Calculated properties

r²SCAN+rVV10 gives K2Al2Sb2O7 (P-3m1) a formation energy from the elements of -2.4 eV atom⁻¹.
r²SCAN+rVV10 gives tetragonal lithium magnesium zirconium oxide (Li2MgZrO4) (#119) a total magnetic moment per atom of 0.0 Bohr magnetons per atom.
PBE predicts that cubic aluminum actinium oxide (AlAcO3) (#221) has a volume per atom of 12 Å³/atom.
PBE predicts that cubic intermetallic CrMn (#221) has a bulk modulus B of 243 GPa.
r²SCAN+U+rVV10 predicts that tetragonal manganese molybdenum oxide (MnMo2O4) (#141) has a total magnetic moment per atom of 0.0 Bohr magnetons per atom.
r2SCAN predicts that RbBi3O4F2 (Amm2) has a formation energy from the elements of -1.7 eV atom⁻¹.
r2SCAN predicts that orthorhombic intermetallic Fe2MnGa (#63) has a formation energy from the elements of -0.1 eV atom⁻¹.
r²SCAN+rVV10 gives tetragonal cesium gold carbide (CsAuC2) (#123) a mass density of 5.12 g/cm^3, a decomposition energy (negative if stable) of 354 meV atom⁻¹ and an E_coh of 4.83 eV atom⁻¹.
r2SCAN gives orthorhombic intermetallic Sc2Pd2In (#65) a volume per atom of 20 Å³/atom.
r²SCAN+rVV10 predicts that TlPbBr2Cl (Cmcm) has a formation energy from the elements of -1.1 eV atom⁻¹.
r2SCAN predicts that hexagonal lanthanum lead iodide (La5Pb3I) (#193) has a mass density of 7.89 g/cm^3, a decomposition energy (negative if stable) of -12 meV atom⁻¹, an E_coh of 4.22 eV atom⁻¹ and a density of states at the Fermi energy of 0.43 per eV per atom.
PBE predicts that cubic perovskite cesium cadmium fluoride has a volume per atom of 19 Å³/atom.